DFT results

| Compound | Symmetry | Case | Method | Remark | Isotropic ²⁹Si hyperfine coupling a [MHz] | Axial ²⁹Si hyperfine coupling b (A∥ = a + 2b) [MHz] |
|---|---|---|---|---|---|---|
| 4H-carborundum | P6$_3$mc | rhenium dopant on a silicon site, 4H polytype, charge 0, spin 1/2, on the hexagonal site of Si, about Cs symmetry, nucleus: Si with 4 C at 1.86 to 1.89 Å, 3.11 Å from the atom with the most spin | DD-PBE0 on HSE06 geometries | a mean over unlike nuclei or directions; the isotropic part lacks core polarization | -20.6 | -3.18 |